DFT results

DFT-r2SCAN predicts that TaVO5 (Pm) (at 5 GPa) has a harmonic mean of the directional hole effective masses of 1.766 m_0.
DFT-PBE gives rhombohedral Al2YLaO6 (R32) (ε_biax = -1.5% in the (0001) plane) a harmonic mean of the directional hole effective masses of 1.662 m_0, a ΔE vs. the undeformed cell of 7.231 meV per atom and an average in-plane stress (σxx + σyy)/2 (tensile > 0) of -7.001 GPa.
DFT-PBEsol gives monoclinic Al6GaScN8 (C2/m) (ε_biax = -1.5% in the (100) plane) a harmonic mean of the directional hole effective masses of 0.547 m_0, a ΔE vs. the undeformed cell of 6.065 meV per atom and an average in-plane stress (σxx + σyy)/2 (tensile > 0) of -7.409 GPa.
DFT-PBEsol gives Zn2As2O7 (C2/m) (+2% biaxial strain in the (010) plane) a harmonic mean of the directional hole effective masses of 1.804 m_0, a ΔE vs. the undeformed cell of 4.057 meV per atom and an average in-plane stress (σxx + σyy)/2 (tensile > 0) of 2.953 GPa.
r2SCAN+rVV10 predicts that tetragonal HfAl2PbO6 (P4/mmm) has a harmonic mean of the directional hole effective masses of 0.474 m_0, an isotropic shear modulus μ (Hill approximation) of 137.8 GPa, an aggregate Young's modulus Y (VRH) of 342.2 GPa, an elastic stiffness coefficient c11 of 379.8 GPa and an elastic stiffness coefficient c12 of 167.9 GPa.
DFT-PBEsol predicts that cubic Ti2PbBaO6 (Fm-3m) (remark: doubtful) has a harmonic mean of the directional hole effective masses of 0.873 m_0.
DFT (LDA) predicts that ideal β-cristobalite GeO2 (Fd-3m) (remark: doubtful) has a harmonic mean of the directional hole effective masses of 1.910 m_0.
DFT-PBEsol predicts that MgCdZnO3 (Cm) (remark: doubtful) has a harmonic mean of the directional hole effective masses of 0.522 m_0.
DFT (LDA) predicts that monoclinic Zn3Cd2MgO6 (Cm) (ε_biax = +3.6% in the (100) plane) has a harmonic mean of the directional hole effective masses of 0.294 m_0.
WC gives rhombohedral Ti2ZnNiO6 (R3) (-2% axial strain in the [1-100] direction) (remark: doubtful) a harmonic mean of the directional hole effective masses of 4.629 m_0.
PBEsol+D3 gives In2AlN3 (Cmc21) a harmonic mean of the directional hole effective masses of 0.314 m_0.
PBE+D4 predicts that rhombohedral Ga4TeSeS2 (R3m) has a harmonic mean of the directional hole effective masses of 0.257 m_0.
DFT-r2SCAN gives orthorhombic Pb3Cl5Br (Cmc2_1) (under 4.5 GPa pressure) (remark: doubtful) a harmonic mean of the directional hole effective masses of 3.836 m_0.
DFT-PBE gives trigonal Sn2MgO3 (P3m1) (remark: doubtful: the gap is so narrow that the bands may be inverted) a harmonic mean of the directional hole effective masses of 1.813 m_0.
PBE+D3(BJ) gives rhombohedral Ge9Si (R3m) a harmonic mean of the directional hole effective masses of 0.056 m_0.
AM05 predicts that tetragonal MoLaCsO5 (P4/nmm) (remark: doubtful) has a harmonic mean of the directional hole effective masses of 2.813 m_0.
PBEsol+D3 predicts that monoclinic In4P3As (Cm) (remark: doubtful: the gap is so narrow that the bands may be inverted) has a harmonic mean of the directional hole effective masses of 0.068 m_0.
DFT-PBEsol predicts that spinel Hf3N4 (remark: doubtful) has a harmonic mean of the directional hole effective masses of 0.626 m_0.
SCAN predicts that monoclinic Sn2ZnGeO4 (Cm) (under 4 GPa pressure) has a harmonic mean of the directional hole effective masses of 1.966 m_0.
PBE+D3(BJ) gives monoclinic ZrHfSe3S3 (Pm) (remark: doubtful: the gap is so narrow that the bands may be inverted) a harmonic mean of the directional hole effective masses of 0.537 m_0.
DFT (LDA) predicts that an atomically thin sheet of Ge2SeTe (in-plane strain: +1%, biaxial) has a harmonic mean of the directional hole effective masses of 0.104 m_0, a ΔE vs. the undeformed cell of 1.918 meV per atom and an avg. in-plane σ2D (tension > 0) of 1.423 N/m.
DFT (LDA) predicts that monoclinic Zn3MgO4 (Cc) (ε_biax = -2% in the (001) plane) has a harmonic mean of the directional hole effective masses of 0.711 m_0, a ΔE vs. the undeformed cell of 4.307 meV per atom and an average in-plane stress (σxx + σyy)/2 (tensile > 0) of -2.970 GPa.
DFT-PBE predicts that cubic SnTiSr2O6 (Fm-3m) (in the Ba2TiSnO6 lattice) (remark: doubtful) has a harmonic mean of the directional hole effective masses of 1.167 m_0.
TASK gives geikielite (MgTiO3) (R-3) (at 2.5 GPa) (remark: doubtful) a harmonic mean of the directional hole effective masses of 2.542 m_0.